DFT results

TiI4/α-cristobalite SiO2(101), surface groups: 2.4 OSiMe3 nm⁻² + 2.4 OH nm⁻² (molecular adsorbate, areal density 0.61 nm⁻²) was studied in r²SCAN+rVV10 (remark: distant slab atoms move, so it may depend on the cell's size; one of several forms of this termination), where its substrate deformation energy E$_{def}$,sub equals 0.05 eV, its deformation energy of the adsorbate equals 0.00 eV, its E$_{int}$ between the deformed adsorbate and surface equals -0.59 eV, its nonlocal vdW term of the adsorption energy equals -0.48 eV, its zero-point vibrational energy difference upon adsorption equals 0.01 eV and its highest harmonic vibrational frequency of the adsorbate equals 332 1/cm. Within HSE06 hybrid DFT, an arsenic interstitial defect (As$_{\mathrm{i}}$) in α-Si$_{3}$N$_{4}$ is found to have a shortest As–Si separation, defect charge -3 of 2.28 Å. vapor-phase ZnCl(O$_{2}$CH) splitting into neutral ZnCl and O$_{2}$CH fragments was studied in B2GP-PLYP-D3(BJ)//ωB97X-D3(BJ) (remark: not checked against measurements), where its bond dissociation energy D_0 equals 4.53 eV. Within rev-vdW-DF2, Cu in place of one Ru atom 4.2 Å below the Al/Ru-terminated RuAl(110) surface (remark: this method missed its lab check on pure metals) is found to have a reaction energy ΔE for host + Cu(s) → Cu-substituted host + Ru(s) of 0.33 eV.